Calculated properties

DFT (PBEsol) run on BaZn2AlSn (No. 107) finished: density of states within about 0.4 eV of the Fermi energy = 0.332 states/eV per atom
mBEEF run on CaRh3Ga2 (No. 191), Pb-on-Ga substitution (Pb_Ga), 1-in-12 replacement finished: density of states within about 0.4 eV of the Fermi energy = 0.537 states/eV per atom
HSE06 hybrid DFT run on MAX-phase Zr2InN, Pb-on-In substitution (Pb_In), 1-in-8 replacement finished: density of states within about 0.4 eV of the Fermi energy = 0.329 states/eV per atom
r2SCAN meta-GGA run on Ca3Pd9B2Ge (No. 164), Al-on-B substitution (Al_B), 1-in-4 replacement finished: density of states within about 0.4 eV of the Fermi energy = 0.317 states/eV per atom
r2SCAN meta-GGA run on Zr4Bi2Sb (No. 122), Sn-on-Sb substitution (Sn_Sb), 1-in-4 replacement finished: density of states within about 0.4 eV of the Fermi energy = 0.703 states/eV per atom
DFT-LDA run on AgNiTe2 (No. 166) finished: density of states within about 0.4 eV of the Fermi energy = 0.570 states/eV per atom
r2SCAN meta-GGA run on Cu5AlP (No. 123), neutral missing Al atom (v_Al), cell size N_atoms = 28 finished: density of states within about 0.4 eV of the Fermi energy = 0.301 states/eV per atom
DFT (PBEsol) run on Hf3Co2Ga4 (No. 143), neutral missing Ga atom (v_Ga) (9-fold site), cell size N_atoms = 27 finished: density of states within about 0.4 eV of the Fermi energy = 0.560 states/eV per atom
N12 run on Sc6ZnCd4Si (No. 38) finished: density of states within about 0.4 eV of the Fermi energy = 0.833 states/eV per atom
rMS-RPBEl run on Hf8C3N4 (C2/m), Sn substituting for Hf (next to 1 C and 4 N), 1 in 16 finished: density of states within about 0.4 eV of the Fermi energy = 0.269 states/eV per atom
HSE06 hybrid DFT run on Hf3Ti2In3 (No. 193), Mg-on-In substitution (Mg_In), 8.33% Mg-doped finished: density of states within about 0.4 eV of the Fermi energy = 0.776 states/eV per atom
MGGAC run on NiCu3Al2 (No. 156) finished: density of states within about 0.4 eV of the Fermi energy = 0.477 states/eV per atom
HISS run on Ni2ZnSn2Pb2 (No. 8) finished: density of states within about 0.4 eV of the Fermi energy = 0.311 states/eV per atom, mixing enthalpy with respect to R-3m Ni2ZnSn4 and R-3m Ni2ZnPb4 = 25.18 meV/atom
mBEEF run on A15 V3Rh finished: density of states within about 0.4 eV of the Fermi energy = 0.875 states/eV per atom
HSE06 hybrid DFT run on A15 Mo3Al (Pm-3n), Zn substituting for Mo, 1 in 24 finished: density of states within about 0.4 eV of the Fermi energy = 0.394 states/eV per atom
HSE06 hybrid DFT run on Sc3Ag4Ge2 (No. 157), neutral missing Ge atom (v_Ge), cell size N_atoms = 27 finished: density of states within about 0.4 eV of the Fermi energy = 0.389 states/eV per atom